{"compound": "third transition state in the aqueous cleavage of the Sn-O bond of Sn(CH3)2(OH)-OSn(OH)2CH3 (a cluster model of a tin-oxo resist) by HF2⁻", "system": "3 further explicit waters, etchant at 1 mol/L, a path on which the metal first binds the new group; at this point: 2 H transfers", "method": "ωB97M-V/SMD//B3LYP-D4", "Sn-O Wiberg bond order (bond to the leaving group)": 0.50, "intrinsic atomic orbital charge on the central Sn [e]": 1.79, "intrinsic atomic orbital charge on the leaving O [e]": -0.87}
{"compound": "third transition state in the aqueous cleavage of the Sn-O bond of Sn(OH)3-OZn(OH)(H2O)2 (a cluster model of an oxide of In, Ga, Zn or Sn, such as IGZO or ITO) by oxalic acid", "system": "3 further explicit waters, etchant at 1 mol/L, a path on which the metal first binds the new group; at this point: Sn-O forms, Sn-O breaks and H transfer", "method": "ωB97M-V/SMD//B3LYP-D4", "Sn-O Wiberg bond order (bond to the leaving group)": 0.13, "intrinsic atomic orbital charge on the central Sn [e]": 1.94, "intrinsic atomic orbital charge on the leaving O [e]": -1.00, "Sn-O Wiberg bond order (forming bond)": 0.32}
{"compound": "second transition state in the aqueous cleavage of the Sn-O bond of Sn(CH3)(OH)2-OSn(OH)2CH3 (a cluster model of a tin-oxo resist) by two HF", "system": "3 further explicit waters, etchant at 1 mol/L, its parts already together, a path on which the metal first binds the new group; at this point: Sn-F forms and H transfer", "method": "ωB97M-V/SMD//B3LYP-D4", "Sn-O Wiberg bond order (bond to the leaving group)": 0.38, "intrinsic atomic orbital charge on the central Sn [e]": 1.88, "intrinsic atomic orbital charge on the leaving O [e]": -0.87, "Sn-F Wiberg bond order (forming bond)": 0.09}